Simulation summary

Crystal & Case & Functional & IAO-derived charge of the silicon center [e] & Partial charge on the leaving silicon from intrinsic atomic orbital analysis [e] \\
\hline
third transition state in the aqueous cleavage of the Si-Si bond of Si(OH)3-SiH3 (a cluster model of silicon) by F⁻ & 6 further explicit waters, etchant at 1 mol/L, associative path; at this point: H transfer & ωB97M-V/SMD//B3LYP-D4 & 1.96 & -0.07 \\